Q: What does RPBE on r2SCAN geometries give for Bi substituting for Ta in amorphous Ta50Si20N30 (arithmetic mean over sites) (remark: not checked against measurements; a learned potential made the glass; some hops end in hardly any well; only 2 sites gave a value; sites were chosen for an easy hop of the host's atom)?
A: The energy barrier for hopping into an adjacent Ta vacancy is 0.32 eV.

Q: What does r2SCAN+rVV10 give for the band of the antisymmetric Pt-C stretch of CH3 bonded to Pt (mixed with the skeletal bend at CH bonded to two C and Pt; 3 modes per cell) at the reacting site after the step Pt(MeCp)Me3 → C9H15Pt* + H* (Pt(MeCp)Me3 dissociates at a C-H bond of the ring's methyl) on (2×2)-O/Ru(0001), 0.25 ML in hcp hollow sites (slab model with a cell area of 1.0 nm²) (remark: the product may have lower forms)?
A: The average bond length for the stretching mode is 2.053 Å, the bond-parallel Cartesian force constant k∥ between the two bonded atoms is 10.5 eV/Å² and the share of the assigned vibration in the band is 60 %.

Task: estimate the optB88-vdW on rev-vdW-DF2 geometries result for an ordered monolayer of the phosphonic acid C10H6F17O3P (R-PO(OH)2 → RPO3H* + ½ H2, R = 1H,1H,2H,2H-perfluorodecyl) on clean Ti(0001) (1-molecule cell, 2.25 molecules/nm²) (remark: not checked against measurements; r2SCAN+rVV10's magnetism here may be an artefact; noisy by about 0.05 eV).
Answer: work function of the unfunctionalized surface 4.58 eV

Task: estimate the binary-encounter-Bethe (BEB) theory on G0W0 levels//ωB97X-D3(BJ) result for gaseous WOF4(NHMe2) (name: (dimethylamine)tetrafluorooxotungsten) (remark: not checked against measurements).
Answer: peak electron-impact TICS 18.1 Å² and incident electron energy at maximum ionization cross section 98 eV

Task: estimate the r²SCAN result for heavily I-doped ZnO (P6₃mc) at a doping level of 5.9×10²⁰ cm⁻³ (1.39% of O replaced) (non-SOC calculation, ordered array of neutral impurities, host at its undoped r2SCAN lattice constants) (remark: not checked against measurements).
Answer: zone-folding-corrected Fermi velocity ratio vF(doped)/vF(undoped band) 1, Bloch character of the unfolded band at the Fermi energy 97 %, I contribution to the band at the Fermi level 0.9 % and band weight on replaced host atom (undoped, at FS) 0.8 %

Q: What does PBEsol on HSE06 geometries give for C on Al's site next to Si on Al's site in α-Al2O3 (space group R-3c) (charge +1, spin 1/2, about C3 symmetry, nucleus: Si with 6 O at 1.77 to 1.87 Å, part of the defect, 3.58 Å from the atom with the most spin)?
A: The N↑ − N↓ in the atom's Voronoi cell is 0.000 electrons.

Q: What does rev-vdW-DF2//r2SCAN+rVV10 give for the reaction I* + H* → HI(g) (recombinative desorption) at the two atoms of one dimer (Ge-I and Ge-H) on Ge(001)-(2×1) with no spectator adsorbates around the reaction site (2.56 nm² simulation cell) (remark: not checked against measurements)?
A: The E_rxn to fully separated products is 1.86 eV.

Q: What does GGA-PBEsol give for the band of the symmetric N-C stretch of CH3 bonded to N (the lower in wavenumber of 2 such; one mode per cell) at the reacting site after the step N-H* + Hf(NMe2)4 → N-Hf(NMe2)3* + HNMe2 on amorphous Si3N4 with surface NH2 (4.3 nm⁻²) and NH (4.3 nm⁻²) (slab model with a cell area of 1.2 nm²) (remark: not checked against measurements; one small patch, and a learned potential made the glass; the product may have lower forms)?
A: The surface-normal component of the infrared intensity per cell is 0.7 km/mol.

Task: estimate the r2SCAN with HSE06 band edges result for Ta in an interstitial position (Ta_{i}) in zircon (ZrSiO4) (remark: a lower state may be missing; spin-orbit coupling matters here, and is left out; less sure for a partly filled d or f shell; the host's gap may be too narrow).
Answer: double donor level (2+/+) above Ev 4.42 eV, double donor level (2+/+) below Ec 2.03 eV, donor level (+/0) above Ev 5.00 eV and donor level (+/0) below Ec 1.45 eV

Q: What does PBEsol ΔSCF on HSE06 geometries give for an O atom (bonded to 1 Si at 1.70 Å and 2 Al at 1.85 to 1.94 Å; 4.7 Å from the defect's centre; 0.8 Å into the amorphous Al2O3 from the interface) at an O vacancy (charge +2; 2.6 Å into the amorphous Al2O3 from the interface) in a stack of amorphous Al2O3 on amorphous SiO2 (remark: atoms' shifts narrowly missed their lab check; one small model of the interface)?
A: The core-level shift (CLS) of O 1s from its mean binding energy inside the pristine (defect-free) amorphous Al2O3 is 2.23 eV, the initial-state (IS) core-level shift ΔEIS of O 1s, with the mean binding energy inside the defect-free amorphous Al2O3 taken as zero is 2.19 eV and the core-hole relaxation contribution to the O 1s chemical shift vs. the defect-free a-Al2O3 interior average is 0.04 eV.

Q: What does harmonic transition-state theory on rev-vdW-DF2 give for the bond scission of adsorbed CF4 that gives CF3* and F* on cobalt (0001) (remark: this method missed its lab check on barriers)?
A: The log10(k1/s⁻¹), forward step, T = 200 °C is -2.4, the log10(k1/s⁻¹), forward step, T = 300 °C is 0.3, the log10(k1/s⁻¹), forward step, T = 400 °C is 2.3, the log₁₀(k_−1/s⁻¹), reverse step, per site with θ = 1 for each reacting adsorbate, T = 300 °C is -3.8 and the log10 of the reactive sticking probability at 300 °C is -13.2.

Q: What does HSE give for a regular C-C bond with added H and OH near the interface of SiO2 on the polar faces of 4H-SiC (model 4) (4H-SiC(0001) Si-face/SiO2, interface no. 1, 1.1 Å on the semiconductor side) (remark: one site in one model; the defect moves or rebonds away from this site)?
A: The spin-only total magnetic moment of the supercell, charge state +2 is 0.00 Bohr magnetons.

Task: estimate the RPBE on rescaled rev-vdW-DF2 geometries result for interstitial S in the Rh(110) subsurface (S in its lowest-energy position at depths up to 2.15 Å, 1.6 atoms nm⁻²) (remark: the same calculation in rev-vdW-DF2 missed its lab check on pure metals; a host atom moved far off its site).
Answer: energy of absorption of sulfur with respect to gaseous H2S minus H2 (negative when exothermic) 1.30 eV and energy difference ΔE with respect to S at the surface adsorption site 3.11 eV

Task: estimate the ωB97M-V/SMD//B3LYP-D4 with 12 explicit outer waters result for aqueous [Ce(C4H5O6)(H2O)6]³⁺ (dodecahedral, singlet, ligand bound by 1 alcohol O and 1 carboxyl O, protonated at alcohol O and carboxyl O ×2; ligand, in any protonation state: L-tartrate).
Answer: total charge on the outer waters from IAO population analysis 0.84 e

Q: What does LAK on r2SCAN geometries give for an O atom (bonded to 2 Ga and 1 Zn; 3.00 Å from the defect) at an O vacancy (charge 0; the missing O was bonded to 2 Ga and 1 Zn; nearest metals Ga at 1.6 Å, Zn at 1.7 Å, Ga at 2.8 Å, Zn at 3.0 Å and Ga at 3.2 Å) in amorphous gallium zinc oxide with an atomic Ga:Zn ratio of 1:1 (remark: such values missed their lab check; a learned potential made the glass)?
A: The nuclear quadrupole coupling constant C_Q of ¹⁷O is 4.88 MHz.

Task: estimate the RPBE//rev-vdW-DF2 result for the reaction SiH2Cl2* → SiHCl2* + H* on Si-terminated TaSi2(10-12) precovered with 15.7 F per nm² (1.53 nm² cell) (remark: the surface itself rearranges; the layer rearranges into a lower form than its reference; it may split as it lands; the layer has a lower arrangement that the search missed; counts from the reactant's rearranged layer; the search may have missed a lower arrangement of the layer; may include a further rebuilding of the surface; the reactant is unbound in this method, so this means little).
Answer: barrier height from the adsorbed reactant to the transition state 2.41 eV

Q: What does PBEsol on r2SCAN+rVV10 geometries give for the Mo(110)/w-Al0.67Sc0.33N(0001)/Mo(110) capacitor in short circuit (8 cation planes thick, ordered alloy with zigzag chains of the rarer cation, bcc Mo strained to fit the film, abrupt single-domain model, with W in place of the metal of the electrode's first plane at its top interface) (remark: not checked against measurements)?
A: The difference in average electron barrier height of the two interfaces (polarization up minus down) is 0.06 eV and the energy asymmetry between the polar states, E(Pup) − E(P_down) is -0.22 J/m^2.

Q: What does TASK give for an In dangling bond (backed by two As and two O) with Si in place of the In near the interface of Al2O3 on In-terminated InAs(001) (1.0 Å below interface 1 on the InAs side, top Al2O3/cation-terminated InAs(001) interface) (remark: one site in one model; one charge is only metastable; the defect moves or rebonds away from this site; the same calculation in HSE06 missed its lab check)?
A: The E(+2/0) − EV, with EV of InAs is 0.87 eV and the E(+1/0) − EV, with EV of InAs is 0.58 eV.

Task: estimate the ωB97M-V/SMD//B3LYP-D4 result for the third transition state in the aqueous cleavage of the Si-N bond of Si(OSiH3)(NH2)2-NHSiH3 (a cluster model of silicon oxynitride) by HF2⁻ with NH4⁺ (3 further explicit waters, etchant at 1 mol/L, its parts already together, associative path; at this point: Si-F forms).
Answer: WBI of the Si–N bond to the leaving group 0.78, IAO atomic charge at the Si centre 1.85 e, leaving N atom charge (IAO) -1.19 e and WBI(Si–F, forming) 0.06

Task: estimate the HISS result for Tc on the Zr site (TcZr) in monoclinic ZrO2 (space group #14) (μ_tot(q = -2) = 1 μB, μ_tot(q = -3) = 2 μB) (remark: the spin is unsure; a lower electronic state was found; one charge is never the lowest (negative U); such values missed their lab check).
Answer: relaxation energy in charge state -2, from the equilibrium geometry of charge state -3 2.11 eV and relaxation energy in charge state -3, from the equilibrium geometry of charge state -2 1.57 eV

Q: What does rev-vdW-DF2//r2SCAN+rVV10 give for the removal of one surface atom as WBr4(g) on Br adsorbed on clean W(110), coverage 4.7 nm⁻² (in-plane supercell area: 0.85 nm2) (remark: not checked against measurements; an upper bound)?
A: The minimum removal energy over the sites sampled, any ligands coming from the surface is 10.52 eV.

Q: What does HISS give for a Si dangling bond (backed by two Si and one Ge, a centre of the Pb family) with added O near the interface of SiO2 on Si0.75Ge0.25(001) strained to Si (0.9 Å into the Si0.75Ge0.25 from interface 1) (remark: one site in one model; shallow levels aren't counted; a lower structure may be missing; the passivant also bonds to other atoms; includes a wider rearrangement of the stack; its rebonding leaves an atom further out short of a bond)?
A: The stable charge state q at EF = EV (Si0.75Ge0.25) is 1 e and the stable charge state for the Fermi level at the Si0.75Ge0.25 conduction band minimum is 0.00 e.

Q: What does r²SCAN give for an In atom (bonded to 4 O and 1 H; to 5 O without the defect; 1.86 Å from the defect) at an O vacancy holding two H (charge 0; as two H on metals; the missing O was bonded to 2 In and 1 Zn; nearest metals Zn at 1.8 Å, In at 1.9 Å, In at 2.4 Å, In at 3.1 Å and Zn at 3.6 Å) in amorphous indium zinc oxide with an atomic In:Zn ratio of 1:2 (remark: not checked against measurements; a learned potential made the glass; with the core hole its sign may differ)?
A: The initial-state In 1s core-level binding energy shift relative to the In average in the defect-free film is 0.70 eV and the initial-state In 1s core-level shift (CLS) from the same atom's binding energy in the pristine structure is 0.77 eV.

Task: estimate the r²SCAN result for an O vacancy (charge 0) in amorphous In-Ga-Zn-O (In:Ga:Zn = 2:1:1) (remark: not checked against measurements; a learned potential made the glass; with the core hole its sign may differ; some sites may ionize in a larger cell; some sites include a lasting rearrangement of the glass).
Answer: mean of 33 per-site averages of the initial-state O 1s XPS binding energy shift for oxygen within 4 Å of the defect, with respect to the same atoms in its absence 0.05 eV, minimum over 33 defect sites of the mean initial-state O 1s core-level binding-energy shift of O atoms within 4 Å of the defect, relative to the same atoms without the defect -0.11 eV, highest of 33 per-site averages of the initial-state O 1s XPS binding energy shift for oxygen within 4 Å of the defect, with respect to the same atoms in its absence 0.28 eV and O 1s initial-state core-level shift, 1σ across 33 sites, per-site mean over O within 4 Å of the defect, relative to the same atoms without the defect 0.08 eV